Calculated properties

Fddd TiSi2(010) on P4/nmm PbClF(001)
functional: r2SCAN+rVV10 with HSE06 band edges
remark: this method failed a lab check: a barrier's change between two metals on one substrate
barrier height ΦBn: 0.36 eV

Pb on top of In2AsP(110)
functional: r2SCAN with HSE06 band edges
remark: this method failed a lab check: a barrier's change between two contacts on one III–V crystal; this method failed a lab check: a barrier's change between two nitrides or other such compounds on Si or Ge
barrier height ΦBn: 0.16 eV